Simulation summary

crystal & space group & method & result \\
\hline
ordered Ba₀.₅Ca₀.₅Si₂ & Pbam & r2SCAN & unscreened plasma energy of free electrons 2.68 eV; least unscreened plasma energy over polarisations 1.88 eV; lowest plasmon 12.53 eV; plasmonic quality −ε1/ε2 at 633 nm 0.34; sunlight absorbed by an opaque piece 43 %; daylight through a 10 nm film 40 % \\
ZrPt₉Sb₂ & P4/mmm & r2SCAN & unscreened plasma energy of free electrons 2.94 eV; least unscreened plasma energy over polarisations 2.33 eV; lowest plasmon 13.23 eV; sunlight absorbed by an opaque piece 42 %; daylight through a 10 nm film 12 %; width of hyperbolic range 0.00 eV \\
Ba2MgZn3Ga4 & P-4m2 & r2SCAN & unscreened plasma energy of free electrons 4.95 eV; least unscreened plasma energy over polarisations 4.44 eV; lowest plasmon 11.15 eV; plasmonic quality −ε1/ε2 at 633 nm 0.00; sunlight absorbed by an opaque piece 39 %; daylight through a 10 nm film 27 % \\
CaPtGa₂Al & Imm2 & r2SCAN & unscreened plasma energy of free electrons 5.90 eV; least unscreened plasma energy over polarisations 5.73 eV; lowest plasmon 13.90 eV; plasmonic quality −ε1/ε2 at 633 nm 0.55; sunlight absorbed by an opaque piece 34 %; daylight through a 10 nm film 26 % \\
La₆CoRuIn₂ & Fm3̄m & r2SCAN & unscreened plasma energy of free electrons 3.58 eV; lowest plasmon 10.35 eV; plasmonic quality −ε1/ε2 at 633 nm 0.16; sunlight absorbed by an opaque piece 41 %; daylight through a 10 nm film 27 %; mean interband ε2 from 800 to 2500 nm 41 \\
PrIrGe₂ & Immm & r2SCAN & unscreened plasma energy of free electrons 3.10 eV; least unscreened plasma energy over polarisations 2.24 eV; lowest plasmon 16.48 eV; sunlight absorbed by an opaque piece 51 %; daylight through a 10 nm film 30 %; width of hyperbolic range 0.00 eV \\
Ba₂IrPd₃Sb₄ & P4̄m2 & r2SCAN & unscreened plasma energy of free electrons 3.94 eV; least unscreened plasma energy over polarisations 1.26 eV; lowest plasmon 12.23 eV; plasmonic quality −ε1/ε2 at 633 nm 0.24; sunlight absorbed by an opaque piece 45 %; daylight through a 10 nm film 46 % \\
LaRhCuGa₂ & P4/nmm & r2SCAN & unscreened plasma energy of free electrons 4.26 eV; least unscreened plasma energy over polarisations 3.83 eV; lowest plasmon 13.20 eV; plasmonic quality −ε1/ε2 at 633 nm 0.39; sunlight absorbed by an opaque piece 37 %; daylight through a 10 nm film 27 % \\
Cs₄TlPb₃F₁₂ & Im3̄m & r2SCAN & unscreened plasma energy of free electrons 1.52 eV; lowest plasmon 0.78 eV; interband onset 1.07 eV; width of clear window above plasmon 0.29 eV; sunlight absorbed by an opaque piece 90 %; daylight through a 10 nm film 98 % \\
BaPd6Ga12 & R-3m & r2SCAN & unscreened plasma energy of free electrons 2.78 eV; least unscreened plasma energy over polarisations 2.68 eV; lowest plasmon 13.37 eV; plasmonic quality −ε1/ε2 at 633 nm 0.29; sunlight absorbed by an opaque piece 35 %; daylight through a 10 nm film 17 % \\
Nb₅Ir & Cmmm & r2SCAN & unscreened plasma energy of free electrons 5.95 eV; least unscreened plasma energy over polarisations 5.61 eV; lowest plasmon 11.64 eV; plasmonic quality −ε1/ε2 at 633 nm 0.46; sunlight absorbed by an opaque piece 31 %; daylight through a 10 nm film 15 % \\
MgNi₆P₄ & P6̄m2 & r2SCAN & unscreened plasma energy of free electrons 3.40 eV; least unscreened plasma energy over polarisations 3.00 eV; lowest plasmon 20.56 eV; plasmonic quality −ε1/ε2 at 633 nm 0.05; sunlight absorbed by an opaque piece 45 %; daylight through a 10 nm film 35 % \\
NbV5Mo4 & P4/mmm & r2SCAN & unscreened plasma energy of free electrons 6.41 eV; least unscreened plasma energy over polarisations 5.39 eV; lowest plasmon 11.16 eV; plasmonic quality −ε1/ε2 at 633 nm 0.02; sunlight absorbed by an opaque piece 33 %; daylight through a 10 nm film 15 % \\
LaPdAlGe₂ & I4̄m2 & r2SCAN & unscreened plasma energy of free electrons 3.72 eV; least unscreened plasma energy over polarisations 2.99 eV; lowest plasmon 14.72 eV; sunlight absorbed by an opaque piece 45 %; daylight through a 10 nm film 23 %; width of hyperbolic range 0.00 eV \\
Ag₇Zn₅Sn & Imm2 & r2SCAN & unscreened plasma energy of free electrons 4.86 eV; least unscreened plasma energy over polarisations 4.62 eV; lowest plasmon 9.43 eV; plasmonic quality −ε1/ε2 at 633 nm 0.82; sunlight absorbed by an opaque piece 24 %; daylight through a 10 nm film 16 % \\
Sc₂Ir₅ZnSi₂ & P4/mbm & r2SCAN & unscreened plasma energy of free electrons 3.12 eV; least unscreened plasma energy over polarisations 1.59 eV; lowest plasmon 20.12 eV; sunlight absorbed by an opaque piece 43 %; daylight through a 10 nm film 24 %; width of hyperbolic range 0.00 eV \\
Ti₅Nb₂Mo₂ & C2/m & r2SCAN & unscreened plasma energy of free electrons 3.23 eV; least unscreened plasma energy over polarisations 3.00 eV; lowest plasmon 10.26 eV; plasmonic quality −ε1/ε2 at 633 nm 0.16; sunlight absorbed by an opaque piece 36 %; daylight through a 10 nm film 21 % \\
Sc2Ir6P & Fm-3m & r2SCAN & unscreened plasma energy of free electrons 3.77 eV; lowest plasmon 23.14 eV; sunlight absorbed by an opaque piece 43 %; daylight through a 10 nm film 12 %; mean interband ε2 from 800 to 2500 nm 29 \\
Mg₂InBi & P2₁/m & r2SCAN+rVV10 & unscreened plasma energy of free electrons 3.91 eV; least unscreened plasma energy over polarisations 3.46 eV; lowest plasmon 12.34 eV; sunlight absorbed by an opaque piece 36 %; daylight through a 10 nm film 12 %; width of hyperbolic range 0.00 eV \\
SrCaCuGe3 & Fmmm & r2SCAN & unscreened plasma energy of free electrons 1.99 eV; least unscreened plasma energy over polarisations 1.50 eV; lowest plasmon 13.37 eV; sunlight absorbed by an opaque piece 57 %; daylight through a 10 nm film 23 %; width of hyperbolic range 0.00 eV \\
SrAgGe & Imm2 & r2SCAN & unscreened plasma energy of free electrons 2.64 eV; least unscreened plasma energy over polarisations 2.50 eV; lowest plasmon 12.09 eV; sunlight absorbed by an opaque piece 54 %; daylight through a 10 nm film 19 %; width of hyperbolic range 0.00 eV \\
ScCo₂B₄ & Immm & r2SCAN & unscreened plasma energy of free electrons 2.80 eV; lowest plasmon 22.54 eV; sunlight absorbed by an opaque piece 46 %; daylight through a 10 nm film 22 %; mean interband ε2 from 800 to 2500 nm 33 \\
Y2Au3Al4Ge & P-4m2 & r2SCAN & unscreened plasma energy of free electrons 4.94 eV; least unscreened plasma energy over polarisations 3.27 eV; lowest plasmon 14.32 eV; sunlight absorbed by an opaque piece 39 %; daylight through a 10 nm film 24 %; width of hyperbolic range 0.00 eV \\
Nb₅VRu₂ & I4/mmm & r2SCAN & unscreened plasma energy of free electrons 5.50 eV; least unscreened plasma energy over polarisations 5.22 eV; lowest plasmon 10.79 eV; plasmonic quality −ε1/ε2 at 633 nm 0.18; sunlight absorbed by an opaque piece 33 %; daylight through a 10 nm film 11 % \\
VRu₃Si₂ & P4/mmm & r2SCAN & unscreened plasma energy of free electrons 4.35 eV; least unscreened plasma energy over polarisations 2.27 eV; sunlight absorbed by an opaque piece 47 %; daylight through a 10 nm film 19 %; width of hyperbolic range 0.22 eV; mean interband ε2 from 800 to 2500 nm 19 \\
Li2YIn & Fm-3m & r2SCAN & unscreened plasma energy of free electrons 2.11 eV; lowest plasmon 4.78 eV; width of clear window above plasmon 0.00 eV; sunlight absorbed by an opaque piece 53 %; daylight through a 10 nm film 28 %; mean interband ε2 from 800 to 2500 nm 20 \\
Tm₅In₃ & P6₃/mcm & r2SCAN & unscreened plasma energy of free electrons 1.86 eV; least unscreened plasma energy over polarisations 1.80 eV; lowest plasmon 12.84 eV; plasmonic quality −ε1/ε2 at 633 nm 0.11; sunlight absorbed by an opaque piece 45 %; daylight through a 10 nm film 30 % \\
Ba4Mg3Zn & P4/mmm & r2SCAN & unscreened plasma energy of free electrons 3.75 eV; least unscreened plasma energy over polarisations 3.42 eV; lowest plasmon 7.82 eV; plasmonic quality −ε1/ε2 at 633 nm 0.16; sunlight absorbed by an opaque piece 41 %; daylight through a 10 nm film 35 % \\
Er5NiPb3 & P63/mcm & r2SCAN & unscreened plasma energy of free electrons 2.37 eV; least unscreened plasma energy over polarisations 1.85 eV; lowest plasmon 13.07 eV; sunlight absorbed by an opaque piece 48 %; daylight through a 10 nm film 28 %; width of hyperbolic range 0.00 eV \\
Sr₂Rh₃CuBi₄ & P4̄m2 & r2SCAN+rVV10 & unscreened plasma energy of free electrons 4.05 eV; least unscreened plasma energy over polarisations 2.95 eV; lowest plasmon 13.66 eV; plasmonic quality −ε1/ε2 at 633 nm 0.38; sunlight absorbed by an opaque piece 43 %; daylight through a 10 nm film 45 % \\
SrPtSi & P2₁3 & r2SCAN & unscreened plasma energy of free electrons 2.75 eV; lowest plasmon 12.48 eV; sunlight absorbed by an opaque piece 50 %; daylight through a 10 nm film 27 %; mean interband ε2 from 800 to 2500 nm 22 \\
V₂Ru₅Rh & I4/mmm & r2SCAN & unscreened plasma energy of free electrons 7.01 eV; lowest plasmon 10.00 eV; plasmonic quality −ε1/ε2 at 633 nm 0.16; sunlight absorbed by an opaque piece 26 %; daylight through a 10 nm film 7 %; width of hyperbolic range 0.00 eV \\